Task: estimate the HSE06 result for the (02-21) surface of Ag3VSe3S (R3m) (ending in 3 Ag over Se, from the bulk band edges).
Answer: electron affinity 4.89 eV

Q: What does r2SCAN give for Cu3GaAl2Se6(111) surface (No. 5) (terminated by 3 Cu over 3 Se, 3 Cu, 3 Se and Ga2Al, from the bulk band edges)?
A: The electron affinity is 3.97 eV.

Q: What does r2SCAN give for a (211) slab of distrontium diborate (Sr2B2O5) (No. 14) (terminated by 2 O over 2 O and Sr2B2O2, from the bulk band edges)?
A: The electron affinity is 0.77 eV.

Task: estimate the r2SCAN result for the (110) surface of Ca3Ga2As4 (Pnnm) (ending in As over Ga, Ca and As, from the bulk band edges).
Answer: electron affinity 4.07 eV

Task: estimate the r2SCAN+U result for Ca3Mo2O7(110) surface (No. 9) (terminated by O (out of CaO) over Ca (out of CaO) and MoO3, from the bulk band edges).
Answer: electron affinity 2.50 eV

Task: estimate the r2SCAN result for the (01-15) surface of GdCuO2 (R-3m) (ending in half a plane of GdO2 over Cu, from the bulk band edges).
Answer: electron affinity 2.28 eV

Task: estimate the HSE06 result for Mg2Mn(PO4)2(011) surface (No. 14) (terminated by O over Mg, O, P and O, from the bulk band edges).
Answer: electron affinity 2.18 eV

Q: What does HSE06 give for MgPdO3(10-14) surface (No. 161) (terminated by O over O and Pd, from the bulk band edges)?
A: The electron affinity is 7.32 eV.

Task: estimate the r2SCAN result for the (001) surface of Cd3BeS4 (I-42m) (ending in half a plane of Cd over 2 S, from the bulk band edges).
Answer: electron affinity 3.57 eV

Q: What does HSE06 give for AgCuTiTe3(40-1) surface (No. 12) (terminated by AgTe over Te, from the bulk band edges)?
A: The electron affinity is 4.32 eV.

Q: What does r2SCAN+rVV10 give for a (001) slab of lecontite (NH4NaSO4·2H2O) (terminated by H over H and 2 O, from the bulk band edges)?
A: The electron affinity is 1.35 eV.

Task: estimate the r2SCAN result for the (110) surface of Sr2ZrTiO6 (I4/m) (ending in Sr2O2 over O, from the bulk band edges).
Answer: electron affinity 1.12 eV

Q: What does HSE06 give for BaSr3S4(001) surface (No. 123) (terminated by SrS over SrS and SrS, from the bulk band edges)?
A: The electron affinity is 1.94 eV.

Q: What does r2SCAN+rVV10 give for Ca6As3P(10-1) surface (No. 14) (terminated by 2 Ca over Ca, from the bulk band edges)?
A: The electron affinity is 2.01 eV.

Task: estimate the HSE06 result for Sr2MgGe2O7 melilite(101) surface (terminated by O (out of GeO) over Sr, O, O, Ge (out of GeO) and O, from the bulk band edges).
Answer: electron affinity 1.85 eV

Q: What does r2SCAN+rVV10 give for Ba2GeTe2Se2(10-4) surface (No. 11) (terminated by Ba0.5Te0.5 (out of Ba2GeTe2Se2) over half a layer of Ba2GeTe2Se2, Ba1.5GeTe1.5Se2 (out of Ba2GeTe2Se2) and Ba2GeTe2Se2, from the bulk band edges)?
A: The electron affinity is 2.44 eV.

Q: What does r2SCAN give for a (001) slab of rooseveltite (bismuth orthoarsenate) (terminated by O over 2 O, from the bulk band edges)?
A: The electron affinity is 4.18 eV.

Task: estimate the r2SCAN result for a (20-1) slab of YAM (yttrium aluminium monoclinic) (terminated by half a layer of AlO2 over half a layer of Y4O5, half a layer of AlO2 and AlO2, from the bulk band edges).
Answer: electron affinity 1.19 eV

Task: estimate the r2SCAN result for Sr2InTaO6(11-1) surface (No. 12) (terminated by Sr0.5O0.5 (out of Sr2O2) over O, from the bulk band edges).
Answer: electron affinity 0.66 eV

Q: What does r2SCAN give for a (11-22) slab of aluminium phosphite (Al2(HPO3)3) (No. 176) (terminated by H over 2 O (out of PO3), Al2HPO2 (out of Al2HP2O2), O, P (out of Al2HP2O2), PO (out of PO3), H and 2 O, from the bulk band edges)?
A: The electron affinity is 0.30 eV.

Task: estimate the HSE06 result for perovskite lanthanum rhodium oxide(100) surface (terminated by 2 O over La, from the bulk band edges).
Answer: electron affinity 3.14 eV

Q: What does r2SCAN give for the (20-1) surface of Cu2Al2TeS3 (C2) (ending in S over Al, from the bulk band edges)?
A: The electron affinity is 3.93 eV.

Q: What does r2SCAN give for the (10-10) surface of Ba3CaBi2O9 (P-3m1) (ending in half a plane of O over BaBiO, 2 O and BaCaO, from the bulk band edges)?
A: The electron affinity is 4.74 eV.

Q: What does HSE06 give for type-I clathrate elemental silicon(110) surface (No. 223) (terminated by half a layer of Si over Si and 2 Si, from the bulk band edges)?
A: The electron affinity is 3.97 eV.
Experiment gives Si (diamond, Fd-3m) an electron affinity of 4.01 eV (298 K).

Q: What does HSE06 give for double perovskite NaLa2OsO6(010) surface (terminated by O over O and La, from the bulk band edges)?
A: The electron affinity is 3.10 eV.

Q: What does r2SCAN+U give for TiWO4(100) surface (No. 10) (terminated by O over 2 O and Ti2W, from the bulk band edges)?
A: The electron affinity is 5.01 eV.

Q: What does HSE06 give for the (010) surface of Cu2SiSe3 (Cmc21) (ending in Cu2SiSe3 over Cu2SiSe3, from the bulk band edges)?
A: The electron affinity is 3.99 eV.

Q: What does r2SCAN give for the (110) surface of MgF2 (Pbcn) (ending in F over Mg, from the bulk band edges)?
A: The electron affinity is 1.47 eV.

Q: What does r2SCAN give for Zr3SiO8(112) surface (No. 121) (terminated by O over O and 2 O, from the bulk band edges)?
A: The electron affinity is 2.82 eV.

Task: estimate the HSE06 result for Sr2Sn(001) surface (No. 62) (terminated by Sr over Sn, from the bulk band edges).
Answer: electron affinity 1.99 eV

Q: What does HSE06 give for Mg(VO)2(PO4)2(011) surface (No. 14) (terminated by O over half a layer of Mg and VO, from the bulk band edges)?
A: The electron affinity is 4.47 eV.

Q: What does r2SCAN+rVV10 give for the (100) surface of Sm(NH2SO3)3·H2O (P-1) (ending in half a plane of O over O, from the bulk band edges) (remark: 4f levels left out)?
A: The electron affinity is 2.17 eV.